According to RPBE ΔSCF on r²SCAN+rVV10 geometries, a surface Ir atom (bonded to H and 9 Ir, and to Si of the adsorbate; 0.1 Å above the adsorbate-free surface's top heavy atom; one of 3 alike) beside the adsorbed product of the step SiH3* → SiH2* + H* (earlier: SiH4 dissociates at its bond to H) on Ir(111) (clean surface) (adsorbed at a surface density of 0.98 × 10¹⁴ per cm²) (remark: its lab check passed, but had no case like this; one H had left the Si atom beforehand, which the equation doesn't show; the product may have lower forms) has an Ir 4f7/2 core-level binding energy relative to E$_F$ (calibrated against one experimental peak) of 60.50 eV and an Ir 4f7/2 CLS relative to the substrate component of -0.31 eV. According to harmonic transition-state theory on r²SCAN+rVV10//rev-vdW-DF2, the reaction CO* → C* + O* on Si-terminated tetragonal WSi2(112) precovered with 14.5 Si per nm² (supercell area of 1.24 nm²) (remark: the same calculation in rev-vdW-DF2 missed its lab check on clean surfaces' barriers; the surface itself rearranges; the layer rearranges into a lower form than its reference; an adsorbed state may be short-lived; the search may have missed a lower arrangement of the layer) has a log10 of the reverse reaction rate per site in s⁻¹ at unit coverages and 300 °C of -11.5. At the level of a mean-field microkinetic model on rev-vdW-DF2 (worse than guessing on published processes), thermal ALD of CuAl2 on Al/Cu-terminated θ-CuAl2(101) from Cu(acac)2, then AlI3, then H2 (doses: 10 Pa for 2 s then 100 Pa for 10 s then 100 Pa for 10 s, with 5 s purges, acac: acetylacetonate) (remark: this model missed its lab check; growth from the precursor alone may be false; the precursor already loosens a ligand as it lands; the model has no sink for the precursor's carbon, so any that stays limits growth; saturation is unsure, as dense layers rebuild the surface; no growth of CuAl2; that may be false, as this functional puts deposition too far uphill) shows a net Al deposition per ALD cycle at 400 °C of -0.0065 atoms/nm² and a net Cu deposition per ALD cycle at 400 °C of 0.00 atoms/nm². According to ωB97M-V//r²SCAN+rVV10 with a CCSD(T) cluster correction, the reaction S-H* + SiH3(NiPr2) → S-SiH3* + HNiPr2 (first ligand exchange) on SH/H-terminated Ge(100)-(2×1), one of each per dimer, with all SH groups on the same side of the dimer row (1.28 nm² supercell) (remark: r2SCAN+rVV10 missed its lab check on barriers) has an activation barrier from the adsorbed state of 0.47 eV, a transition state energy with respect to the isolated reactants of -0.18 eV, a reverse barrier from the adsorbed products of 0.87 eV and an energetic span δE, max(E$_j$ − E$_i$) with state j after state i, desorption included of 0.50 eV. According to r²SCAN with HSE06 band edges, Gd on Ga's site in luzonite Ga3AlAs4 [P-43m] (an ordered alloy, in the growth that favours it most, with chemical potentials relative to the elements of -3.61 eV for Gd and -0.9 eV for Ga) (remark: the guest's 4f shell is frozen; not checked against measurements) has a defect formation energy of the 0 charge state for E$_F$ at the valence band edge of 2.34 eV and a formation energy for E$_F$ in the middle of the band gap of 2.34 eV. According to PBE0-D3(BJ)//ωB97X-D3(BJ), the gas-phase oxidative addition Pt(CH$_3$)$_2$(COD) + PH$_3$ → PtH(CH$_3$)$_2$(PH$_2$)(COD) (cod: 1,5-cyclooctadiene) (remark: the same calculation in ωB97M-V missed its lab check on transition metals' reaction enthalpies; a species has a lower, rearranged form; the path may end in a higher isomer of the product) has a Δ$_r$H(298 K) of 38.0 kJ mol⁻¹. At the binary-encounter-Bethe (BEB) theory on G0W0 levels//ωB97X-D3(BJ) level, gaseous SbClBr (name: bromochloroantimony) (remark: not checked against measurements) shows an energy of the electron-impact ionisation cross-section maximum of 58 eV. According to PBEsol ΔSCF on r²SCAN+rVV10 geometries, an N atom (in C6H6N; bonded to H and C, and to C of the surface; accepting an H bond from O, donating an H bond to O) of reacted aniline (split into C7H9N (with CH3 from the slab, with no bond to the surface) and H (on O)) on α-cristobalite SiO2(101) with 4.9 OCH3 per nm² (coverage 0.61 per nm²) (remark: its lab check passed, but had no case like this; other products may be lower) has a N 1s core-level binding energy (CLBE, from the surface's pre-adsorption vacuum level, aligned to one measured peak) of 404.05 eV. At the r²SCAN+rVV10 level, Pca2₁ ZrO$_2$ with 6.25% Er on cation sites, compensated by vacancies on 1.56% of O sites (film orientation (111), biaxial strain -2%, one Zr$_{30}$Er$_2$O$_{63}$ SQS, switching path: uniform, via Pbcm, oxygen through the cation planes) (remark: this method missed its lab check; real films switch at far lower fields) shows a forward-switching intrinsic E$_c$, from the steepest gradient of the energy–polarization path of 14.2 MV/cm and an intrinsic switching field from the maximum slope of the energy path, backward of 12.6 MV/cm. According to HSE06 on r²SCAN geometries, an O atom (bonded to 1 In and 3 Zn; 3.40 Å from the defect) at an O vacancy (charge +2; the missing O was bonded to 1 In and 3 Zn; nearest metals Zn at 2.5 Å, In at 2.8 Å, Zn at 2.9 Å, Zn at 3.0 Å and Zn at 3.1 Å) in amorphous InZnO_x (In/Zn = 1/2) (remark: such values missed their lab check; a learned potential made the glass) has a ¹⁷O quadrupole coupling constant (C_Q) of 2.02 MHz. According to r²SCAN+rVV10, HfS2 [P-3m1] (1T polytype, in tension along [0001], other stresses relaxed) has an ε$_{trans}$ along [2$\bar{1}$$\bar{1}$0] at ε$_{axial}$ = +12.5% of -0.1 % and an ε$_{trans}$ along [2$\bar{1}$$\bar{1}$0] at ε$_{axial}$ = +15% of -0.1 %. At the r2SCAN level, a Zn atom (bonded to 4 O; 3.32 Å from the defect) at an O vacancy holding one H (charge -1; as H on metal; the missing O was bonded to 1 In and 2 Zn; nearest metals Zn at 1.6 Å, Zn at 1.8 Å, In at 1.8 Å, Zn at 2.8 Å and In at 2.9 Å) in In-Ga-Zn oxide (amorphous, 1:1:4 metal atomic ratio) (remark: not checked against measurements; a learned potential made the glass; metals trap two of the electrons, and in HSE06 such forms are almost never as stable as charge +1; without the cell's charged background, about 0.2 eV higher per unit of positive charge; with the core hole its sign may differ) shows a Zn 1s XPS binding energy shift (initial-state approximation) referenced to the mean of all Zn sites in the defect-free film of -0.43 eV and a defect-induced initial-state shift in the Zn 1s binding energy of the same atom of 0.04 eV. At the r²SCAN+rVV10 level, substitutional Ce_Zr defect at the (010) 180° domain wall of Pca2_1 ZrO$_2$ (opposite tetragonal-mode signs in the two domains, no polar-layer offset (locally Pbca), q = 0, defect at nonpolar parent coordinates (0, 0, 0), 54 Å² of DW per defect) (remark: not checked against measurements) shows an E$_{bind}$ (defect–wall, positive when attractive) of 0.017 eV and an absolute value of the defect energy difference between the two domains of 0.000 eV. According to RPBE//rev-vdW-DF2, the reaction 2 Co(acac)2(g) + 7 SiCl4(g) → Co2Si(s) + 6 SiCl2(g) + 6 C2H2(g) + 8 CO(g) + 16 HCl(g) (acac: acetylacetonate) (remark: this method missed its lab check, putting depositions too far uphill) has an electronic reaction energy ΔE$_r$ of 40.41 eV, a Gibbs reaction energy at 200 °C, all gases at 1 bar each of 17.01 eV, a Gibbs reaction energy at 300 °C, all gases at 1 bar each of 12.77 eV and a Gibbs reaction energy at 400 °C, all gases at 1 bar each of 8.53 eV. At the rev-vdW-DF2//r²SCAN+rVV10 level, the reaction AsH3(g) → AsH2* + H* (dissociative adsorption; AsH2 goes to the As atom and H to the Si atom) at the two atoms of one dimer (bare Si and bare As) on adsorbate-free Si(001)-(2×1) (2.36 nm² supercell) (remark: not checked against measurements) shows an energy of reaction, from isolated reactants to product of -1.30 eV. At the rev-vdW-DF2 level, the band of the wag of H bonded to Hf and Si (mixed with the bend of OH bonded to two Hf; the lower in wavenumber of 2 such; one mode per cell) at the reacting site after the step O-H* + SiH3(NSi2H6) → O-SiH3* + disilazane on hydroxylated m-HfO$_2$($\bar{1}$11) with 2.3 terminal and 2.3 bridging OH groups per nm² (1.3 nm² surface cell) (remark: such values missed their lab check in r2SCAN+rVV10; the product may have lower forms) shows a harmonic frequency of 815 1/cm. At the PBEsol ΔSCF on r²SCAN+rVV10 geometries level, a Cl atom (bonded to Al, and to W of the surface) of intact adsorbed AlMe2Cl on bare W(110) (coverage 0.88 per nm²) (remark: its lab check passed, but had no case like this; at best metastable, as a reacted form is lower) shows a Cl 2p3/2 core-level binding energy relative to E$_F$ (calibrated against one experimental peak) of 199.00 eV. According to r2SCAN, Pca2₁ HfO$_2$ with 6.25% Lu on cation sites, compensated by vacancies on 1.56% of O sites ((111) film with ε$_{xx}$ = ε$_{yy}$ = -2% in the film plane, one Hf$_{30}$Lu$_2$O$_{63}$ SQS supercell, all polar units switched together via the tetragonal phase) (remark: the same calculation in r2SCAN+rVV10 missed its lab check; real films switch at far lower fields) has a forward-switching intrinsic E$_c$, from the steepest gradient of the energy–polarization path of 12.7 MV/cm and an intrinsic switching field from the maximum slope of the energy path, backward of 11.5 MV/cm. At the r2SCAN level, Ti-doped antipolar orthorhombic Pbca HfO$_2$ with 12.5% of the cation sites occupied by Ti (-2% biaxial strain relative to the polar phase's (001) plane, lowest-energy orientation for this phase, one Hf$_{28}$Ti$_4$O$_{64}$ SQS cell) (remark: not checked against measurements) shows a min(a$_{pc}$, b$_{pc}$, c$_{pc}$) of 4.890 angstrom, an intermediate pseudocubic lattice parameter of 5.134 angstrom and a longest pseudocubic lattice parameter of 5.197 angstrom. At the r2SCAN level, grain-boundary Ru in fcc Cu (Σ19 symmetric tilt, (331) plane, [1$\bar{1}$0] axis) (substitutional at the most compressed Cu site, one solute per 1.11 nm²) (remark: this method missed its lab check) shows a solute segregation energy, referenced to a substitutional site in bulk Cu (negative values favour segregation) of 0.12 eV. At the RPBE on rescaled r²SCAN geometries level, a free-standing 0.64 nm diameter [100] nanowire of palladium monosilicide (PdSi) [Pnma] (wire stoichiometry Pd$_6$Si$_6$, 12 atoms in the 1D unit cell) (remark: this method missed its lab check on elements' work functions; counted from a Fermi level inside its gap) shows an electron work function of 4.66 eV. At the ωB97M-V/SMD//B3LYP-D4 level, rupture of the silicon–oxygen bond of the low-k organosilicate model compound Si(CH$_3$)(OH)$_2$-OSiH$_3$ by the F⁻ anion in an aqueous medium (6 additional explicit water molecules, 1 M etchant, associative mechanism) (remark: this method missed its lab check) shows a ΔG$_{RC}$ relative to isolated reactants (T = 25 °C) of 1.1 kJ mol⁻¹, a relative Gibbs energy of TS1 (Si-F formation, 25 °C, separated reactants taken as zero) of 35.4 kJ mol⁻¹, a ΔG(INT) vs. separated reactants (adduct, 25 °C) of 33.2 kJ mol⁻¹, a ΔG‡(TS2) with respect to the separated reactants for Si–O bond scission at 25 °C of 57.3 kJ mol⁻¹ and a relative Gibbs energy of the post-reaction complex (25 °C, separated reactants as zero) of 23.1 kJ mol⁻¹. According to LAK on r²SCAN geometries, heavily beryllium-doped GaAlAs$_2$ (P-4m2) with 12.5% aluminum-site substitution (1.4×10²¹ cm⁻³) (ordered alloy, periodically repeated neutral dopants, lattice constants fixed at the undoped r2SCAN values, no SOC) (remark: not checked against measurements) has an E$_{VBM}$ − E$_F$ of 0.285 eV and a conduction band edge energy measured from the Fermi level of 2.022 eV. According to HSE06, the complex formed by silicon incorporated on the aluminum sublattice and carbon incorporated on the nitrogen sublattice in aluminum nitride (AlN) (charge +1, spin 1/2, about Cs symmetry, nucleus: N with 4 Al at 1.88 to 1.91 Å, 3.02 Å from the atom with the most spin, mean of 2 alike) has a ¹⁴N principal hyperfine coupling constant (smallest in magnitude) of 2.01 MHz, a ¹⁴N HFC principal value A$_{ii}$ (second largest in magnitude) of 2.05 MHz, a ¹⁴N HFC tensor principal value of greatest magnitude of 10.3 MHz and a part of the ¹⁴N hyperfine constant a$_{iso}$ due to core-electron spin polarization of -2.63 MHz.